Computed values

Within MS-PBEl, a neutral Au-on-Pd antisite (AuPd) in Pd2Au (No. 139) (simulation box of 27 atoms) is found to have a density of states within about 0.4 eV of the Fermi energy of 1.149 states/eV per atom. Within DFT-PBEsol, O-site Se (SeO) (site 3 of 3) in CaNb3O6 (No. 71) (1 out of 24) is found to have a density of states within about 0.4 eV of the Fermi energy of 0.338 states/eV per atom. Within r²SCAN+D3(BJ), Ti-site Nb (NbTi) (site 2 of 2) in TiTaRu2 (No. 65) (1 out of 6) is found to have a density of states within about 0.4 eV of the Fermi energy of 0.803 states/eV per atom. Mg3Au2Zn4 (No. 12) was studied in DFT-HSE06, where its density of states within about 0.4 eV of the Fermi energy equals 0.270 states/eV per atom. A neutral Sr vacancy defect (VSr) (9-fold site) in Sr6AuN (No. 12) (simulation box of 32 atoms) was studied in DFT-HSE06, where its density of states within about 0.4 eV of the Fermi energy equals 0.630 states/eV per atom. A neutral W vacancy defect (VW) (next to 3 Mo, 3 Ta and 2 W) in Ta4W3Mo4 (No. 12) (simulation box of 44 atoms) was studied in DFT-HSE06, where its density of states within about 0.4 eV of the Fermi energy equals 0.515 states/eV per atom. Ti2Pd2Au2InAl (No. 115) was studied in DFT-HSE06, where its density of states within about 0.4 eV of the Fermi energy equals 0.426 states/eV per atom. Within DFT (LDA), a neutral Ag vacancy defect (VAg) in AgCu2Al (No. 99) (simulation box of 32 atoms) is found to have a density of states within about 0.4 eV of the Fermi energy of 0.279 states/eV per atom. La2HfZrPt2 (No. 15) was studied in DFT-HSE06, where its density of states within about 0.4 eV of the Fermi energy equals 0.716 states/eV per atom. Within rev-vdW-DF2, Si-site Al (AlSi) (next to 10 Ni) in CoNi7Si2Ge2 (No. 6) (1 out of 4) is found to have a density of states within about 0.4 eV of the Fermi energy of 0.483 states/eV per atom. Within DFT-HSE06, Au2AgIn2Sn (No. 115) is found to have a density of states within about 0.4 eV of the Fermi energy of 0.316 states/eV per atom. Y substituting for Ba (18-fold site) in Ba3Ir4Ge16 (Fmmm) (1 in 6) was studied in DFT-PBEsol, where its density of states within about 0.4 eV of the Fermi energy equals 0.441 states/eV per atom. Within r²SCAN+SOC, Ca-site Hf (HfCa) in CaSi2 (No. 141) (1 out of 10) is found to have a density of states within about 0.4 eV of the Fermi energy of 0.264 states/eV per atom. Within OFR2, HfTiC2 (P4/nmm) is found to have a density of states within about 0.4 eV of the Fermi energy of 0.150 states/eV per atom. TiRh2Si (No. 139) was studied in DFT-HSE06, where its density of states within about 0.4 eV of the Fermi energy equals 0.164 states/eV per atom. Pt-site Mg (MgPt) in L12 Pt3Ag (No. 221) (1 out of 24) was studied in rev-vdW-DF2, where its density of states within about 0.4 eV of the Fermi energy equals 0.876 states/eV per atom. A neutral Cu vacancy in Mo3Ir2Cu3 (R32) (32-atom cell) was studied in DFT-r2SCAN, where its density of states within about 0.4 eV of the Fermi energy equals 0.656 states/eV per atom. A neutral Fe vacancy in V6MoFe (Pm-3) (32-atom cell) was studied in DFT-PBEsol, where its density of states within about 0.4 eV of the Fermi energy equals 1.213 states/eV per atom. CoCu8 (No. 139) was studied in DFT-PBEsol, where its density of states within about 0.4 eV of the Fermi energy equals 0.666 states/eV per atom, its near-EF spin polarization equals -49.51 % and its maximum site-projected spin moment equals 1.103 μ_B. Zr6FeAs2 (No. 189) was studied in MS1, where its density of states within about 0.4 eV of the Fermi energy equals 0.889 states/eV per atom. Within DFT (LDA), Cu-site Co (CoCu) (site 3 of 4) in AgCu4 (No. 129) (with 12.5% cobalt) is found to have a density of states within about 0.4 eV of the Fermi energy of 0.508 states/eV per atom, a near-EF spin polarization of -39.70 %, a total magnetic moment per cell of 1.439 μ_B and a maximum site-projected spin moment of 1.508 μ_B. Mo substituting for Ti (6-fold site) in Ti3AlN2 (P63/mmc) (1 in 24) was studied in r²SCAN+rVV10, where its density of states within about 0.4 eV of the Fermi energy equals 0.439 states/eV per atom. C substituting for N (next to 3 Hf and 3 Nb) in HfNbN2 (P-6m2) (1 in 24) was studied in DFT-HSE06, where its density of states within about 0.4 eV of the Fermi energy equals 0.222 states/eV per atom. F substituting for N in Ba2RuZnN (P4/mmm) (1 in 6) was studied in GAM, where its density of states within about 0.4 eV of the Fermi energy equals 0.585 states/eV per atom. Within rVV10, Sn-site Lu (LuSn) in romarchite (SnO) (1 out of 16) is found to have a density of states within about 0.4 eV of the Fermi energy of 0.118 states/eV per atom. A neutral Cu-on-In antisite (CuIn) (12-fold site) in YCuIn5 (No. 123) (simulation box of 28 atoms) was studied in DFT (LDA), where its density of states within about 0.4 eV of the Fermi energy equals 0.425 states/eV per atom. Within r²SCAN+SOC, a neutral Au vacancy (site 3 of 3) in Ca6Au5Cu (Cmmm) (36-atom cell) is found to have a density of states within about 0.4 eV of the Fermi energy of 0.575 states/eV per atom. In2BiSe (No. 70) was studied in HISS, where its density of states within about 0.4 eV of the Fermi energy equals 0.252 states/eV per atom. Ti-site Hf (HfTi) in TiNb4WC4 (No. 2) (1 out of 4) was studied in HSEsol, where its density of states within about 0.4 eV of the Fermi energy equals 0.319 states/eV per atom. HfNb4C3 (No. 194) was studied in DFT (LDA), where its density of states within about 0.4 eV of the Fermi energy equals 0.555 states/eV per atom. Within r²SCAN+D3(BJ), a neutral Se-on-S antisite (SeS) (site 2 of 5) in TaW3S5Se3 (No. 1) (simulation box of 24 atoms) is found to have a density of states within about 0.4 eV of the Fermi energy of 0.203 states/eV per atom. Within DFT-r2SCAN, a neutral Ag-on-La antisite (AgLa) (14-fold site) in Mg5La6Ag (No. 65) (simulation box of 36 atoms) is found to have a density of states within about 0.4 eV of the Fermi energy of 0.995 states/eV per atom.